Calculated properties

Calculations on a vacuum-separated Hf₀.₅Zr₀.₅O₂ (101) slab containing 6 cation planes and constructed from the tetragonal structure (space group P42/nmc) (Miller indices w.r.t. a = 3.6, b = 3.6, c = 5.2 Å, alternating Hf/Zr planes, clean, 1 V_O and 2 Ga_Hf per 45 Å², dopants in the outermost cation plane) with one-shot HSE06 on r2SCAN+rVV10 orbitals and geometries (remark: not checked against measurements; the doped film is only metastable) yield a Ga incorporation energy per Ga (β-Ga₂O₃ in, monoclinic HfO₂ out) of 0.123 eV per Ga.

Calculations on a vacuum-separated ZrO₂ (101) slab containing 6 cation planes and constructed from the tetragonal structure (space group P42/nmc) (Ga one cation layer below the outermost, 2 Ga-for-Zr substitution and 1 missing O per 45 Å² cell, nothing adsorbed, axes of the 3.6 × 3.6 × 5.2 Å cell) with one-shot HSE06 on r2SCAN+rVV10 orbitals and geometries (remark: not checked against measurements) yield a Ga incorporation energy per Ga (β-Ga₂O₃ in, monoclinic ZrO₂ out) of 0.513 eV per Ga.